Simulation summary

Compound, Space group, Method, Formation energy per atom [eV/atom]
CaCuSe2O6, C2/c, r²SCAN+U, -1.50
GaPb4Sb3O13, R3m, r2SCAN, -1.58
AlCuGe2S6, C2/c, r2SCAN, -0.54
Ag2Cu7, I4/mmm, r2SCAN, 0.06